Calculated properties

- NaAcPb2Se2S2 (Imm2): HSE enthalpy of mixing ΔH_mix from the I4̄m2 end members NaAcPb₂S₄ and NaAcPb₂Se₄ 6.985 meV/atom